With r2SCAN ΔSCF on r2SCAN+rVV10 geometries, we obtain for a surface S atom (bonded to Zn, and to Si of the adsorbate; 1.8 Å above the adsorbate-free surface's top heavy atom) beside reacted SiCl4 (split into Cl3Si (on S and Zn) and Cl (on Zn)) on bare zinc-blende ZnS(110) (coverage 0.82 × 10¹⁴ cm⁻²) (remark: its lab check passed, but had no case like this; other products may be lower) a BE(S 2p3/2) relative to E_vac of the surface prior to adsorption (single-line experimental calibration) of 166.90 eV, a S 2p3/2 relative binding energy (substrate line set to zero) of -0.19 eV, a S 2p3/2 core-level shift excluding final-state screening, relative to the same line of the substrate of -0.88 eV and a final-state contribution to the S 2p3/2 core-level shift relative to the substrate peak of 0.69 eV. With PBEsol ΔSCF on r2SCAN+rVV10 geometries, we obtain for an S atom (in F4S, which has no bond to the surface; bonded to 4 F) of reacted SF6 (split into F4S (with no bond to the surface) and 2 × F (on Si)) on Si0.5Ge0.5(100) passivated with OH on the Si end and H on the Ge end of every dimer, switching sides from one dimer to the next in the row (coverage 0.82 × 10¹⁴ cm⁻²) (remark: its lab check passed, but had no case like this; one random arrangement of the alloy; other products may be lower; less sure, as electrons probably drifted into a level that the hole pulls down; a charge-transfer final state, so the main line may lie higher) a BE(S 2p3/2) relative to E_vac of the surface prior to adsorption (single-line experimental calibration) of 173.25 eV. With r2SCAN ΔSCF on HSE06 geometries, we obtain for an added S atom (bonded to 1 Ga at 2.25 Å and 3 In at 2.55 to 2.77 Å; 1.6 Å into the amorphous InGaZnO4 from the interface) at an O vacancy with added S (charge 0; 1.6 Å into the amorphous InGaZnO4 from the interface) in a stack of amorphous Al2O3 on an amorphous InGaZnO4 substrate (remark: atoms' shifts narrowly missed their lab check; one small model of the interface) a S 2p3/2 peak position (binding energy, amorphous InGaZnO4 VBM at zero, calibrated to one experimental peak) of 159.67 eV. Calculations on an S atom (in CH3O3S; bonded to 3 O and C) of reacted MeSO3H (split into CH3O3S (on Ti) and H (on O)) on hydroxylated anatase TiO2(001), with 4.7 terminal OH per nm² (coverage 0.78 per nm²) with PBEsol ΔSCF on r2SCAN+rVV10 geometries (remark: its lab check passed, but had no case like this; the real surface's full reconstruction is left out; other products may be lower) yield a BE(S 2p3/2) relative to E_vac of the surface prior to adsorption (single-line experimental calibration) of 173.78 eV. With HSE06 ΔSCF on r2SCAN+rVV10 geometries, we obtain for an S atom (in F3S, which has no bond to the surface; bonded to 3 F) of reacted SF4 (split into F3S (with no bond to the surface) and F (on Hf)) on fluorinated monoclinic HfO2(-111), with 18.3 F per nm² (coverage 0.76 per nm²) (remark: its lab check passed, but had no case like this; the surface is metastable, as it has a lower form; other products may be lower; less sure, as electrons probably drifted into a level that the hole pulls down; functionals disagree widely) a BE(S 2p3/2) relative to E_vac of the surface prior to adsorption (single-line experimental calibration) of 178.67 eV. With PBEsol ΔSCF on r2SCAN+rVV10 geometries, we obtain for an S atom (in Cl2S, which has no bond to the surface; bonded to 2 Cl) of reacted SOCl2 (split into Cl2S (with no bond to the surface) and O (on Si)) on Si(100)-(2×1), with one OH and one H on each dimer, and every OH on the same side of the row (coverage 0.85 per nm²) (remark: its lab check passed, but had no case like this; the surface is metastable, as it has a lower form; other products may be lower; less sure, as electrons probably drifted into a level that the hole pulls down; a charge-transfer final state, so the main line may lie higher) a BE(S 2p3/2) relative to E_vac of the surface prior to adsorption (single-line experimental calibration) of 168.71 eV. Calculations on a surface S atom (bonded to Ge, and to Al of the adsorbate; 0.1 Å below the adsorbate-free surface's top heavy atom) beside the adsorbed product of the step S-H* + AlMe3 → S-AlMe2* + CH4 on Ge(100)-(2×1) slab with one SH at the same end of every dimer in a row and one H at the opposite end (coverage 0.78 × 10¹⁴ cm⁻²) with HSE06 ΔSCF on r2SCAN+rVV10 geometries (remark: its lab check passed, but had no case like this; the product may have lower forms) yield a BE(S 2p3/2) relative to E_vac of the surface prior to adsorption (single-line experimental calibration) of 165.98 eV. With r2SCAN ΔSCF on HSE06 geometries, we obtain for an added S atom (bonded to 1 As at 2.39 Å, 1 Ga at 2.52 Å and 1 In at 2.54 Å; 1.3 Å into the In0.5Ga0.5As from the interface) at an As dangling bond (backed by one As, one Ga and one In) with S in place of the As (charge 0; 1.3 Å into the In0.5Ga0.5As from the interface) in a stack of As-terminated In0.5Ga0.5As(001) capped with Al2O3 (remark: atoms' shifts narrowly missed their lab check; one small model of the interface; the alloy is an ordered stand-in) a S 2p3/2 BE referenced to the In0.5Ga0.5As VBM (calibrated to a single experimental peak) of 161.62 eV. With HSE06 ΔSCF on r2SCAN+rVV10 geometries, we obtain for an S atom (in F3S, which has no bond to the surface; bonded to 3 F) of reacted SF6 (split into F3S (with no bond to the surface), F (on In), F (on As) and F (on Ga)) on clean In0.5Ga0.5As(110) (coverage 0.69 × 10¹⁴ cm⁻²) (remark: its lab check passed, but had no case like this; the alloy is an ordered stand-in; other products may be lower; less sure, as electrons probably drifted into a level that the hole pulls down; a charge-transfer final state, so the main line may lie higher; functionals disagree widely) a BE(S 2p3/2) relative to E_vac of the surface prior to adsorption (single-line experimental calibration) of 175.13 eV. With HSE06 ΔSCF on r2SCAN+rVV10 geometries, we obtain for an S atom (in SH; bonded to H, and to Ga of the surface; accepting an H bond from O) of the adsorbed product of the step OH* + H2S → SH* + H2O on β-phase Ga2O3 (010) facet with a hydroxyl layer of 5.8 terminally bound and 5.8 bridge-bonded OH per nm² (coverage 0.73 × 10¹⁴ cm⁻²) (remark: its lab check passed, but had no case like this; the product may have lower forms) a BE(S 2p3/2) relative to E_vac of the surface prior to adsorption (single-line experimental calibration) of 167.30 eV.